First-principles data

## orthorhombic RhSi in Pnma, He interstitial (He<sub>i</sub>), p(He) = 1 bar, compound formation neglected
RPBE on rescaled r2SCAN geometries results
remark: not checked against measurements
log10 of the equilibrium concentration of dissolved He in atoms per host atom at 100 °C: -58.5
log10 of the equilibrium concentration of dissolved He in atoms per host atom at 400 °C: -35.5
log10 of the equilibrium concentration of dissolved He in atoms per host atom at 800 °C: -24.8

## Ni3Al in Pm-3m, interstitial He, under 1 bar of He, if no compound forms
r2SCAN+rVV10 on rescaled r2SCAN geometries results
remark: not checked against measurements; run without spin, though r2SCAN would give the crystal moments
log10 of the equilibrium concentration of dissolved He in atoms per host atom at 100 °C: -65.0
log10 of the equilibrium concentration of dissolved He in atoms per host atom at 400 °C: -38.7
log10 of the equilibrium concentration of dissolved He in atoms per host atom at 800 °C: -26.4